compound, space group, case, theory, shortest distance between the two W atoms [Å]
Sc6WSi7, P-1, close pair, DFT-r2SCAN, 3.249
Co8Al7W, Cmmm, middle pair, DFT-r2SCAN, 4.051